We ran r2SCAN+rVV10 on an Al atom (in AlClHO; bonded to O and Cl, and to 3 O of the surface) of the adsorbed product of the step O-AlCl2* + H2O → O-AlCl(OH)* + HCl (earlier: AlCl3 monomer binds at O-H and loses Cl as HCl) on (0001)-oriented α-Al2O3 with its surface hydroxylated to 15.3 bridging OH per nm² (adsorption density 0.73 nm⁻²) (remark: the product may have lower forms) and found that its length of the Al–O bond is 1.78 Å, its length of the Al–Cl bond is 2.33 Å, its closest Al–O contact distance to the surface is 1.73 Å, its longest Al–O(surf) bond length is 1.99 Å and its height above the topmost non-hydrogen atom of the adsorbate-free surface is 1.0 Å.
We ran r2SCAN+rVV10 on an Al atom (bonded to O and 2 C, and to Si of the surface) of intact adsorbed AlMe2(OiPr) on clean Si(100)-p(2×2) surface with asymmetric dimers (adsorption density 0.85 nm⁻²) (remark: at best metastable, as a reacted form is lower) and found that its length of the Al–O bond is 1.93 Å, its length of the Al–C bond is 1.96 Å, its aluminum–silicon bond distance to the surface is 2.51 Å and its height above the topmost non-hydrogen atom of the adsorbate-free surface is 2.2 Å.
We ran r2SCAN+rVV10 on a surface Al atom (bonded to O and 3 N; 1.8 Å below the surface's top heavy atom; one of 12 alike) of (0001) face of AlN with three quarters of its outermost aluminum atoms bound to OH and the remainder to H2O (remark: the slab has an unscreened polarization field; the surface is metastable, as it has a lower form) and found that its length of the Al–O bond is 1.77 Å, its smallest bond length d(Al–N) is 1.89 Å and its length of the longest aluminum–nitrogen bond is 1.90 Å.
We ran r2SCAN+rVV10 on an Al atom (in C4H10AlO4; bonded to O and C, and to 2 O of the surface) of the adsorbed product of the step O-AlMe(OiPr)* + O3 → O-Al(OiPr)(CH2-OOOH)* (earlier: AlMe2(OiPr) monomer binds at O-H and loses Me as CH4) on α-cristobalite SiO2(101) slab with single (Q3) silanols at a coverage of 4.9 nm⁻² (adsorption density 0.61 nm⁻²) (remark: the product may have lower forms) and found that its length of the Al–O bond is 1.73 Å, its length of the Al–C bond is 1.99 Å, its closest Al–O contact distance to the surface is 1.72 Å, its longest Al–O(surf) bond length is 1.89 Å and its height above the topmost non-hydrogen atom of the adsorbate-free surface is 0.8 Å.
When the Al(Si)–Al(Si) center in Si2N2O (Cmc2_1) (charge state -1, C1 symmetry) is calculated with HSE06 at r2SCAN's lattice, the Al–O bond length at the defect is 1.697 Å.
When an Al atom (bonded to O and 2 C, and to O of the surface) of intact adsorbed AlMe2(OiPr) on Ir(111), with a quarter layer of O in fcc hollows (2×2) (coverage 0.98 per nm²) is calculated with r2SCAN+rVV10 (remark: at best metastable, as a reacted form is lower), the length of the Al–O bond is 1.87 Å, the length of the Al–C bond is 1.96 Å, the aluminum–oxygen bond distance to the surface is 1.86 Å and the height above the topmost non-hydrogen atom of the adsorbate-free surface is 1.7 Å.